First-principles data

BEEF-vdW on rev-vdW-DF2 geometries predicts that an ordered monolayer of the phosphonic acid C6H7O3P (R-PO(OH)2 → RPO3* + H2, R = phenyl) on unmodified ruthenium (0001) (remark: not checked against measurements; a small difference, which magnifies errors) has a ΔE_rxn per additional molecule for a coverage change from 3.17 to 3.97 nm⁻² (exothermic if negative) of -2.5 eV and a ΔE_rxn per additional molecule for a coverage change from 3.97 to 4.54 nm⁻² (exothermic if negative) of 0.1 eV.